Calculated properties

Compound  Space group  System  Method  Remark  Result
α-stannous oxide  -  substitutional scandium impurity at the tin site  r²SCAN+rVV10  -  scandium Bader net charge at a total defect charge of +1 2.01 e
amorphous SiO2 after drying, with exposed, strained Si and a free OH coverage of 1.4 per nm²  -  reaction AsH3 → AsH2* + H* (opening one of the surface's Si-O bonds), 1.45 nm² supercell, gas pressure 10 Pa  transition-state theory on HSE06-D3(BJ)//r²SCAN+rVV10  r2SCAN+rVV10 missed its lab check on sticking probabilities; one patch of a glass that a learned potential made; the slab has a lower form; with estimated vibrations  log10[k(250 °C)/s⁻¹] for the adsorbed precursor state reacting -0.9
gas-phase dissociation SH(NEt2)⁺ → SH + NEt2⁺ (rearranged)  -  -  ωB97M-V//ωB97X-D3(BJ)  not checked against measurements  D(0 K) 0.05 eV
gaseous MoF2Cl  -  name: chlorodifluoromolybdenum  ωB97X-D3(BJ)  -  Hirshfeld charge on Mo 0.74 e; Hirshfeld charge on each F atom -0.26 e; Hirshfeld charge on Cl -0.21 e; Mo Hirshfeld spin population 2.71; unpaired spin population on each fluorine from Hirshfeld analysis 0.09; Cl Hirshfeld spin population 0.11
substitutional Mg at a top-layer Si site of the Si-terminated NbSi2(10-12) surface  -  -  rev-vdW-DF2  -  signed vertical distance of Mg above the clean slab's top atoms 0.63 Å; displacement Δr of Mg from its nominal lattice site 0.70 Å; d_min(Mg–Si) 2.87 Å; d_min(Mg–Nb) 2.89 Å; Bader charge on Mg 0.95 e; maximum atomic displacement d_max in the host 0.07 Å
reaction Ru(dmbd)(CO)3* + O* → Ru(CH3C(CH)C(CH2)CH3)(CO)3* + OH* on Ru(0001) precovered with 5.0 O per nm²  -  1.59 nm² cell, dmbd: 2,3-dimethylbutadiene  rev-vdW-DF2  this method missed its lab check on clean surfaces' barriers  activation energy relative to the separately adsorbed reactants 1.50 eV
Ni2Si  Pnma  interstitial F, most stable site, F next to 1 Si and 3 Ni  DFT-r2SCAN  -  shortest F-Si interatomic distance 1.73 Å; shortest F-Ni interatomic distance 2.04 Å; separation of the fluorine atom from the closest ideal F-neighboring silicon lattice site 1.30 Å
bare tetragonal W2N(001), of the β-Mo2N type  -  reaction aniline → NHPh* + H* (by N-H scission, on the surface's metal atoms), 1.46 nm² periodic slab model  r²SCAN+rVV10  this method missed its lab check on barriers; the slab has a lower form  reaction barrier from the adsorbed state 0.88 eV; transition-state level, with the zero of energy at the separated reactants -2.65 eV
amorphous In-Ga oxide (In:Ga = 3:1)  -  O atom (neighbours In at 2.08 Å (which has 5 O), In at 2.17 Å (5 O), In at 2.20 Å (6 O), In at 2.43 Å (6 O); 2.42 Å from the defect) at interstitial H (charge -1; as H on metal; nearest metals In at 1.8 Å, In at 1.9 Å, Ga at 2.8 Å, Ga at 3.0 Å and Ga at 3.7 Å)  LAK on r²SCAN geometries  such values missed their lab check; a learned potential made the glass; usually not the lowest form at this charge  C_Q(¹⁷O) 2.82 MHz; electric field gradient asymmetry parameter 0.67
gas-phase abstraction pathway from SiHCl3 + CH3 to SiHCl2 + CH3Cl  -  -  CCSD(T)//ωB97X-D3(BJ)  the same calculation in ωB97M-V missed its lab check on activation energies  activation enthalpy ΔH‡ at 298 K for the doublet pathway from isolated reactants 143.6 kJ/mol
F-43m InAs host with germanium incorporated at 3.7% of the arsenic lattice positions (6.6×10²⁰ cm⁻³)  -  ordered doping with neutral centers, lattice parameters constrained to undoped r2SCAN+rVV10 values, excluding spin-orbit coupling  HSE06 on r²SCAN geometries  not checked against measurements  E_V − E_F 0.214 eV; ε_c − ε_F 0.519 eV
isolated neutral Bi–Bi atom pair  -  lowest electronic state found, unrestricted calculation  scalar-relativistic ωB97M-V  unlike r2SCAN's  net unpaired electron count at an internuclear distance of 0.7 Å 4
the gas-phase dissociative ionization e⁻ + Ru(allyl)2(cod) → Ru(allyl)2 + cod⁺ + 2 e⁻  -  cod: 1,5-cyclooctadiene  B2GP-PLYP-D3(BJ)//ωB97X-D3(BJ)  not checked against measurements; a ground state's spin is unsure  thermodynamic threshold energy at 0 K 11.37 eV
freestanding ZrO2 membrane with (112) faces and 8 cation layers, derived from the tetragonal P42/nmc polymorph  -  indices for (a, b, c) = (3.6, 3.6, 5.2) Å, 1 HF(ads) per 37 Å² on each side  r²SCAN+rVV10  not checked against measurements; it may have no barrier to the lower form; only metastable  average cation–F bond length for surface F coordinated to 1 cation 1.94 Å; average net Bader charge of F with 1 cation neighbor at the surface -0.72 e; mean bond distance from surface O to its 3 nearest-neighbor cations 2.10 Å; mean Bader charge q_B of μ_3-O at the surface -1.31 e; average bond length of surface OH bonded to 1 metal atom 1.92 Å; average Bader charge on surface OH species coordinated to 1 metal atom -0.59 e
otherwise adsorbate-free Si(001)(2×1)  -  band of the Ge-H stretch of GeH bonded to three Si (one mode per cell) at the reacting site before the step H* + H* → H2(g) (at the two atoms of one dimer (Si-H and Ge-H)), slab model with a cell area of 2.4 nm²  rev-vdW-DF2  -  harmonic vibrational frequency 1981 cm⁻¹
(311) twin boundary in rutile SnO2  -  -  DFT-r2SCAN  -  distance from the center of the largest interstitial hole to the nearest nucleus 2.08 Å